At the r2SCAN+rVV10 level, interstitial C in ZnTe (F-43m) shows a distance from the C atom to its nearest neighbour, Zn (charge -1) of 1.91 Å and a distance from the C atom to its nearest neighbour, Zn (charge -2) of 1.95 Å.